DFT results

Crystal  Symmetry  Case  Method  Result
Ca2AlNbO6  P21/c  -  r2SCAN  ρ 4.44 g/cm3; energy relative to the most stable decomposition products -26 meV per atom; cohesion energy 6.41 eV per atom
monoclinic NiFe₃As₄(001) surface  Pm, no. 6  -  r2SCAN+rVV10  E_surf 1.40 J/m2
orthorhombic Sn₂Al₂Ca₂O₉(101) surface  Pbcn, no. 60  -  r2SCAN  E_surf 1.77 J/m2
tetragonal VHfSi  P4/nmm, no. 129  -  r2SCAN  compression modulus 172 GPa
monoclinic MgCu₂SiSeS₃(001) surface  Cm, no. 8  -  HSE06, as a correction to r2SCAN+rVV10  IP (HSE06, most stable facet) 5.55 eV; electron affinity χ calculated with HSE06 2.82 eV
tetragonal ordered Mg₀.₂₅Cd₀.₂₅Zn₀.₅Se  I4̄, no. 82  neutral V_Se, Se-rich  HSE06  energy of formation 3.59 eV
triclinic ZrMg₄N₄  P1̄, no. 2  -  r2SCANh  magnetic moment 0.00 μ_B/atom
double perovskite LuBa₂SbO₆  -  -  r2SCAN+U, at the ground state's structure  Ce(III) 5d level depth below E_C (est.) -0.61 eV
monoclinic Sc₄SbTe₄  C2/m, no. 12  -  r2SCAN+rVV10  compression modulus 51 GPa
orthorhombic Ga₁₆NiCo₄₇  Fmm2, no. 42  -  r2SCAN  ρ 8.96 g/cm3; energy relative to the most stable decomposition products 80 meV per atom; cohesion energy 4.28 eV per atom; total density of states (TDOS) at E_F 0.87 per eV per atom
tetragonal BiAsO₄(101) surface  I4₁/a, no. 88  -  r2SCAN  ionization potential (IP) 6.61 eV
tetragonal In₂Se₂S  I4₁md, no. 109  Cuᵢ  r2SCAN+rVV10  ΔM_tot of the cell on adding one Cu atom 0.00 μB
NbCrSi  P-62m  (11-21) surface  r2SCAN  E_surf 2.19 J/m2
triclinic Zr₇SiO₁₆  P1, no. 1  -  HSE06  bandgap calculated with spin–orbit coupling (SOC) 5.63 eV
triclinic Al₃Ga₂₈YO₄₈  P1, no. 1  -  r2SCANh  magnetic moment 0.00 μ_B/atom
orthorhombic Bi₄In₄Ba₃  Immm, no. 71  -  r2SCAN+rVV10  magnetic moment 0.00 μ_B/atom
Ra3Zr2O7  I4/mmm  -  r2SCAN  ρ 8.00 g/cm3; energy relative to the most stable decomposition products -1 meV per atom; cohesion energy 6.35 eV per atom
orthorhombic Sb₄O₄Se₃  Amm2, no. 38  -  r2SCAN  magnetic moment 0.00 μ_B/atom
ZrNbO4F  P2221  -  r2SCAN  modulus of rigidity 68 GPa; Young's modulus 178 GPa
monoclinic GaMgGeN₃  Cc, no. 9  -  r2SCAN  formation energy from the elements -0.70 eV per atom
rhombohedral LaKTe₂(101̄4) surface  R3̄m, no. 166  -  HSE06, as a correction to r2SCAN+rVV10  HSE06 ionisation potential (IP) 5.04 eV; depth of the HSE06 conduction band edge below the vacuum level at the most stable surface 2.96 eV
monoclinic Co₂Tb₄C₃  P2/m, no. 10  -  r2SCAN  modulus of rigidity 46 GPa; Young's modulus 119 GPa
trigonal CoLa₈BaSi₆O₂₆  P3, no. 143  -  r2SCAN  formation energy from the elements -3.41 eV per atom
orthorhombic Sn₃Se₄  Pbam, no. 55  -  r2SCAN  calculated minimum direct energy gap 0.29 eV